1. W5Mo7 in C2/m, (100) face, thickness t = 13.3 Å: HSE06 (remark: doubtful: it includes the strain energy of another functional's geometry) surface energy σ 3.49 J m-2
2. Rb2NiSb2 in Cmcm, (100) face, thickness t = 11.0 Å: r2SCAN+rVV10 surface energy σ 0.38 J m-2
3. Ag2SiSe3 in Cmc21, (010) face, thickness t = 10.8 Å: PBEsol surface energy σ 0.20 J m-2
4. Fe2PtNi in I4/mmm, (100) face, thickness t = 7.3 Å: PBEsol surface energy σ 2.66 J m-2